Computed values

MgZnO2 (Pmc21) with H on 6.25% of the O sites (2.6×10²¹ cm⁻³) (ordered alloy, periodic array of neutral dopants, site beside 2 Mg and 2 Zn, at the undoped r2SCAN lattice, site symmetry m, no spin-orbit coupling) was studied in DFT (r2SCAN) (remark: not checked against measurements; another form is close in energy, and other methods may prefer it), where its band velocity at EF normalised to the undoped value after correction for band folding by the dopant array equals 0.84, its spectral weight of the unfolded band at the Fermi surface equals 78 %, its H-projected weight of the band at EF equals 1.4 % and its host band weight on the substitution site before doping (at the Fermi surface) equals 3.6 %. Y in place of Hf at the 180° domain wall on (010) in polar orthorhombic (Pca21) HfO2 (with the tetragonal pattern kept and the polar layers in register, at -2% biaxial strain across the polar axis, charge -1, defect at (0, 0, 0) of the non-polar parent's cell, one defect per 52 Å² of wall) was studied in LDA on r2SCAN+rVV10 geometries (remark: not checked against measurements; uncorrected for its images' field, which can attract the wall), where its abs(ΔE) between the two domains equals 0.000 eV. Within LDA on PBEsol geometries, nickel atoms randomly occupying ruthenium lattice sites in ruthenium aluminide [No. 221] (6% of Ru sites, equivalent to 2.8 per 100 total lattice sites) is found to have a Fermi-level DOS per atom of 0.76 states/(eV atom). Ir(EtCp)(chd) adsorbed on Ir(111) precovered with 3.7 NH per nm² (1.61 nm² cell, chd: 1,3-cyclohexadiene) was studied in r2SCAN+rVV10//rev-vdW-DF2 (remark: the same calculation in rev-vdW-DF2 missed its lab check on clean surfaces; the layer has a lower arrangement that the search missed; the search may have missed a lower arrangement of the layer), where its Ead (negative = bound) equals -1.16 eV. Within RPBE//rev-vdW-DF2, the reaction CoCp(CO)2* → Co(CO)2* + (Cp)* on Co(0001) (remark: this method puts whole depositions too far uphill) is found to have a reaction energy relative to isolated adsorbed species, without coadsorbate interactions of 0.21 eV. Within DD-r2SCAN, the Y–Zn complex (Y_Al–Zn_Al) in alpha-alumina (most favourable atomic arrangement for each defect charge) (remark: its two charges lie on unlike sites or axes; not checked against measurements) is found to have a trap level Et − Ev (-/0) of 2.30 eV, a dε(0/-1)/dP, referenced to the VBM of 8 meV/GPa and a linear pressure coefficient of E_CBM − ε(0/-1) of 42 meV/GPa. Within DFT (r2SCAN), an O atom (bonded to 4 In; 3.81 Å from the defect) at an O vacancy holding one H (charge +1; as H on metal; the missing O was bonded to 2 In and 1 Ga; nearest metals Ga at 1.9 Å, In at 2.3 Å, In at 2.6 Å, In at 3.2 Å and In at 3.4 Å) in In-Ga-O in the amorphous phase (In:Ga at. ratio 2:1) (remark: such values missed their lab check; a learned potential made the glass) is found to have a NQCC C_Q for ¹⁷O of -2.98 MHz and an EFG asymmetry parameter η of 0.34. The removal of one surface atom as LaF3(g) on clean hexagonal La2O3(0001) after uptake of 7.5 HF/nm² (cell area 1.20 nm²) was studied in RPBE//r2SCAN+rVV10 (remark: not checked against measurements; a rebuilt layer, which a real surface needn't reach; an upper bound), where its removal energy at the easiest site found, with any ligands taken from the surface equals 5.25 eV. Within r2SCAN ΔSCF, the Al–F complex (Al_Ga–F_N) in hexagonal gallium nitride (charge 0, atom: Al with 1 F at 1.75 Å and 3 N at 1.85 to 1.86 Å, part of the defect) (remark: such values missed their lab check, which had only other elements) is found to have an Al 2p core-level binding energy shift relative to substitutional Al on the Ga site in charge state 0 of 0.58 eV, an initial-state term of ΔEB(Al 2p) (reference: Al on the Ga site, defect charge 0) of 0.47 eV and a final-state screening term in ΔEB(Al 2p) relative to Al_Ga(q = 0) of 0.11 eV. Within RPBE//rev-vdW-DF2, surface-bound CH3CCH3 on aluminum-terminated Ni2Al3(10-11) (remark: the same calculation in rev-vdW-DF2 missed its lab check) is found to have a ΔEf [CH4(g)/H2(g) reference] of 2.42 eV. Interstitial P in W [Pm-3n] (under 1 bar each of PH3 and H2, if no compound forms) was studied in PBEsol on rescaled r2SCAN geometries (remark: not checked against measurements), where its common logarithm of the equilibrium P-to-host atom ratio in solid solution at 100 °C equals -47.8, its common logarithm of the equilibrium P-to-host atom ratio in solid solution at 400 °C equals -26.3 and its common logarithm of the equilibrium P-to-host atom ratio in solid solution at 800 °C equals -16.3. Within PBE0-D3(BJ)//ωB97X-D3(BJ), WOF4(g) + (CH3)2NNH2(g) → WO(CH3N(CH3)NH)F3(g) + HF(g) (remark: the same calculation in ωB97M-V missed its lab check on activation energies; the saddle lies below the separated products) is found to have a ΔH‡(298 K) relative to separated reactants on the singlet surface of -20.3 kJ/mol. 4H-SiC (P63mc) with S on 6.25% of the C sites (3.0×10²¹ cm⁻³) (periodic array of neutral dopants, site beside 4 Si (hexagonal), at the undoped r2SCAN lattice, site symmetry 3m, no spin-orbit coupling) was studied in TASK on r2SCAN geometries (remark: not checked against measurements; the structure may be peculiar to so small a cell; another form is close in energy, and other methods may prefer it; one dopant per cell can't show mixed charge states), where its number of free carriers per dopant atom in the host bands equals 0.00. Within HSE06 on r2SCAN geometries, an O atom (bonded to 4 In at 2.13 to 2.31 Å) in amorphous In-Ga-Zn oxide (In:Ga:Zn = 3:1:1) (defect-free, quenched sample 8) (remark: such values missed their lab check; a learned potential made the glass) is found to have a NQCC C_Q for ¹⁷O of -3.17 MHz. Within binary-encounter-Bethe (BEB) theory on G0W0 levels//ωB97X-D3(BJ), gaseous NHEt (name: ethylaminyl radical) (remark: this method missed its lab check) is found to have a peak total electron-impact ionisation cross-section of 8.23 Å². the product complex of the gas-phase ligand exchange MoHCl4 + AlH3 → MoH2Cl3 + AlH2Cl (doublet) was studied in ωB97X-D3(BJ) (ωB97X-V for some structures), where its molar entropy at 298 K and 1 bar referenced to the isolated reactants equals -145.8 J/(mol K). Al on Ti's site next to interstitial H in rutile TiO2 [P42/mnm] (charge +1, spin 1/2, about C1 symmetry, nucleus: O with 2 Ti at 1.85 to 2.06 Å and 1 Al at 1.95 Å, 2.68 Å from the atom with the most spin) was studied in hybrid DFT (HSE06) (remark: the sign means little, as η is near 1), where its oxygen-17 quadrupole coupling constant (QCC) equals -1.94 MHz and its EFG asymmetry parameter η equals 0.97. Within rev-vdW-DF2, an ordered monolayer of the thiol C12H26S (R-SH → RS* + ½ H2, R = dodecyl) on bare Re(0001) substrate (4.36 molecules/nm², 2 per cell) (remark: this kind of calculation missed its lab check; such tilts were far too large) is found to have an average chain tilt angle with respect to the surface normal of 39.5 deg. Within PBE0-D3(BJ)/SMD//B3LYP-D4, the wet-chemical oxidation of the Ge-H bond in a Ge(GeH3)(SiH3)2-H cluster representing SiGe by aqueous HO2⁻ (one-step oxidation, [etchant] = 1 M, 3 extra explicit H2O) (remark: this method missed its lab check; the change with temperature is unreliable; ωB97M-V's barriers for Ge and SiGe are far above those from measured etch rates) is found to have a lg(k/s⁻¹) per bond from Eyring theory at 80 °C and c(etchant) = 1 mol/L of -4.0. Within RPBE//rev-vdW-DF2, the reaction Rh(C2H4)2(acac)* → Rh(CH3C(O)CHC(CH2)O)(C2H4)2* + H* on Rh(111) precovered with 15.9 Zn per nm² (1.57 nm² cell, acac: acetylacetonate) (remark: it binds differently on the clean surface) is found to have a change in transition-state energy from the clean surface, with both energies relative to the gas of 1.90 eV. Within r2SCAN+rVV10, the band of the bend of OH bonded to Si (2 modes per cell) at the reacting site before the step Y-O-H* + HfCl4 → Y-O-HfCl3* + HCl (earlier: YCp3 binds at O-H and loses Cp as CpH, then H2O replaces the grafted group's Cp with OH, releasing CpH (twice)) on α-cristobalite SiO2(101) with a single-silanol density of 4.9 nm⁻² (simulation cell of 1.6 nm²) (remark: one OH had gained or lost an atom beforehand, which the equation doesn't show; noisy force constants) is found to have an assigned motion's contribution to the vibrational band of 63 %. Se on Si's site next to Se on Si's site in diamond cubic Si [Fd-3m] (charge +1, spin 1/2, about D3d symmetry, nucleus: Se with 3 Si at 2.40 Å, part of the defect, 2.4 Å from the atom with the most spin, mean of 2 alike) was studied in PBEsol on HSE06 geometries (remark: probably depends on the cell's size; sensitive to the k-mesh), where its integrated spin magnetization in the atom's Voronoi volume equals 0.019 electrons. gaseous GeCl4 (name: germanium tetrachloride) was studied in binary-encounter-Bethe (BEB) theory on G0W0 levels//ωB97X-D3(BJ) (remark: this method missed its lab check), where its peak total electron-impact ionisation cross-section equals 15.9 Å². Within PBEsol on HSE06 geometries, Bi on Y's site in cubic Y2O3 [Ia-3] (charge -3, spin 1/2, on the Y site with 6 O at a mean 2.28 Å, about C1 symmetry, nucleus: Y with 6 O at 2.13 to 2.48 Å, 3.28 Å from the atom with the most spin) (remark: this charge is never the stable one; the isotropic part lacks core polarization) is found to have an A_iso(⁸⁹Y) of -14.7 MHz and an A_dip(⁸⁹Y) (A∥ = A_iso + 2A_dip) of -2.22 MHz. Al on Hf's site next to Ti on Hf's site in HfO2 [Pca21] (charge 0, spin 1/2, about C1 symmetry, nucleus: O with 1 Al at 2.01 Å, 2 Hf at 2.05 to 2.17 Å and 1 O at 2.26 Å, 2.26 Å from the atom with the most spin) was studied in hybrid DFT (HSE06) (remark: a lower, rearranged state exists; the electron may be partly the host's own), where its spin-up minus spin-down p occupation in the atom's PAW sphere equals 0.198 electrons. Within DFT (r2SCAN), RuAl(110)/SiO2(0001) coincidence interface (α-quartz, O-terminated), W on Al site (area per solute 1.26 nm², supercell with 10:6 surface cells, rotation angle 0°, in-plane strains in SiO2 of 1.1% and -1%) (remark: this method missed its lab check; an idealized interface, with no sites tried inside the SiO2; the partner has distorted; may not be fully relaxed; the host has moments that may be an artifact; the interface was relaxed in a higher electronic state; the conductor would break within itself first; the fracture surfaces are metastable; the bare oxygen-rich face may have a lower form) is found to have a change in Griffith work of interfacial separation per solute atom (Rice-Wang, negative if embrittling), solute on the RuAl fracture surface of 0.00 eV and a ΔW_sep (solute on the RuAl fracture surface) of 0.00 J m⁻². Within HISS, the P–P complex (P_C–P_Si) in 4H-silicon carbide (hk configuration, C(h) and Si(k) sites, total magnetic moment 1 μ_B for q = +1 and 0 μ_B for q = 0) (remark: one charge is never the lowest (negative U); such values missed their lab check) is found to have a photon energy of vertical emission on electron capture at charge +1, if radiative of 0.14 eV, a vertical optical ionization energy, electron to the conduction band, initial charge state 0 of 1.79 eV, a vertical emission energy for radiative hole capture at charge state 0 of 1.89 eV and an E_abs for hole photoemission to the valence band from q = +1 (vertical) of 3.55 eV. Within optB88-vdW on rev-vdW-DF2 geometries, an ordered monolayer of the amine C18H39N (R-NH2 → RNH2*, R = octadecyl) on bare Pd(111) substrate (remark: not checked against measurements; r2SCAN+rVV10's magnetism here may be an artefact; a small difference, which magnifies errors) is found to have a differential reaction energy per molecule from 3.81 to 4.36 molecules/nm² (negative = favorable) of -2.2 eV and a differential reaction energy per molecule from 4.36 to 5.09 molecules/nm² (negative = favorable) of -1.6 eV. A Ga atom (bonded to 4 O; 3.17 Å from the defect) at an O vacancy holding one H (charge -1; as H on metal; the missing O was bonded to 2 Ga and 1 Zn; nearest metals Zn at 1.8 Å, Ga at 1.8 Å, Ga at 2.4 Å, Ga at 3.0 Å and Ga at 3.2 Å) in amorphous Ga-Zn oxide (Ga:Zn = 2:1) was studied in DFT (r2SCAN) (remark: not checked against measurements; a learned potential made the glass; it may ionize in a larger cell; metals trap two of the electrons; without the cell's charged background, about 0.2 eV higher per unit of positive charge; with the core hole its sign may differ), where its initial-state Ga 1s core-level shift (CLS) from the mean Ga binding energy in the defect-free film equals 0.36 eV and its initial-state contribution to the Ga 1s binding energy shift, referenced to the same atom with no defect present equals -0.04 eV. Bi on Ge's site next to P on Ge's site in diamond-cubic Ge [Fd-3m] (at the measured lattice, charge +1, spin 1/2, about Cs symmetry, nucleus: Ge with 4 Ge at 2.44 to 2.45 Å, 8.35 Å from the atom with the most spin, mean of 2 alike) was studied in hybrid DFT (HSE06) (remark: this charge is never the stable one; the isotropic part lacks core polarization), where its ⁷³Ge isotropic HF parameter a equals -16.0 MHz and its uniaxial part (A∥ − A_iso)/2 of the Ge-73 hyperfine tensor equals -0.74 MHz. N on P's site next to interstitial H in zinc-blende InP [F-43m] (charge +1, atom: P with 4 In at 2.49 to 2.60 Å, 3.8 Å from the defect) was studied in HSE06 ΔSCF on r2SCAN geometries (remark: such values missed their lab check, which had only other elements; one k-point can split like atoms by about 0.3 eV), where its P 2p binding energy shift with respect to the pristine bulk equals 0.43 eV. The band of the C-H stretch of CH bonded to two C and Pt (4 modes per cell) at the reacting site after the step Pt(MeCp)Me3 → C9H15Pt* + H* (Pt(MeCp)Me3 dissociates at a C-H bond of the ring's methyl) on Ru(0001), with a quarter layer of O in hcp hollows (2×2) (1.0 nm² cell) was studied in rev-vdW-DF2 (remark: the product may have lower forms), where its d_avg of the bonds involved in the stretching mode equals 1.089 angstrom.